First-principles data

Within DD-PBE0 on HSE06 geometries, an iron substitutional on tin (Fe_Sn) in rutile tin dioxide (P4₂/mnm) (charge +1, spin 3/2, about D2h symmetry, nucleus: Sn with 6 O at 2.06 to 2.09 Å, 5.86 Å from the atom with the most spin, mean of 4 alike) (remark: the ground state is unsure; the isotropic part lacks core polarization) is found to have an isotropic component of the tin-119 hyperfine tensor of -2.42 MHz and an anisotropic ¹¹⁹Sn hyperfine coupling constant b (A∥ = a + 2b) of -0.35 MHz.